With r²SCAN+rVV10, we obtain for the reaction NH* → N* + H* (decomposition of an adsorbed fragment; the group's H moves to a surface Ge atom that is two bonds from its site) bridging the two atoms of one dimer (Ge and Ge) on clean Ge(001)-(2×1) apart from the reaction site (periodic surface cell, 2.56 nm²) (remark: other bonds change too; the surface rearranged as it relaxed) a H-Ge distance at the transition state (a bond that the reaction forms) of 1.68 Å, a N-H distance at the transition state (a bond that the reaction breaks) of 1.79 Å and a lower bound on the transition state's imaginary frequency of 964 cm-1.